Computed values

Task: estimate the PET-OMAD-S (machine-learned potential) result for fluorite-type CoSi2 in Fm-3m.
Answer: Voigt–Reuss–Hill shear modulus 84.22 GPa, VRH-averaged elastic modulus E 220.8 GPa, elastic tensor component C11 278.4 GPa, elastic tensor component C12 152.5 GPa and elastic tensor component C44 102.4 GPa
Measurements on CoSi2 (Fm-3m) find a Young's modulus of 160 GPa, a C11 of 225 GPa (single crystal, 298 K, ultrasonic), a C12 of 138 GPa (single crystal, 298 K, ultrasonic) and a C44 of 84 GPa (single crystal, 298 K, ultrasonic).

Q: What does MACE-MPA-0 (machine-learned potential) give for monoclinic InB3P2Sb2 in Pm?
A: The Voigt–Reuss–Hill shear modulus is 25.00 GPa and the VRH-averaged elastic modulus E is 65.78 GPa.

Task: estimate the PET-MAD-S 1.6 (machine-learned potential) result for tetragonal Sc2AlN3 in I4/mmm.
Answer: Voigt–Reuss–Hill shear modulus 175.3 GPa, VRH-averaged elastic modulus E 407.5 GPa, elastic tensor component C11 444.5 GPa, elastic tensor component C12 42.38 GPa, elastic tensor component C13 109.9 GPa and elastic tensor component C33 398.4 GPa

Q: What does DFT (PBEsol) give for NaCl-type lanthanum phosphide?
A: The Voigt–Reuss–Hill shear modulus is 46.45 GPa, the VRH-averaged elastic modulus E is 116.2 GPa, the elastic tensor component C11 is 180.9 GPa, the elastic tensor component C12 is 26.40 GPa and the elastic tensor component C44 is 32.63 GPa.